DFT results

Crystal	Case	Theory	Remark	Initial-state Bader charge of C (no core hole) [e]	Bader atomic charge q(C) in the core-hole final state, hole charge counted [e]	Screening electrons gained by the adsorbate with the core hole (Bader count, which overstates charge transfer)	CLS_max − CLS_min for C 1s over like atoms (initial state) [eV]
silanol-terminated SiO2 (α-cristobalite, (101) face) with 4.9 single ≡Si–OH sites per nm²	C atom (in C6H16MoN3; bonded to 3 H and N; one of 2 alike) of the adsorbed product of the step O-Mo(NtBu)2(NMe2)* → O-Mo(NtBu)(NMe2)(NH)* + Me2C=CH2 (earlier: Mo(NtBu)2(NMe2)2 binds at O-H and loses NMe2 as HNMe2), coverage 0.61 per nm²	r2SCAN on r2SCAN+rVV10 geometries	the product may have lower forms	0.32	-0.77	0.10	0.10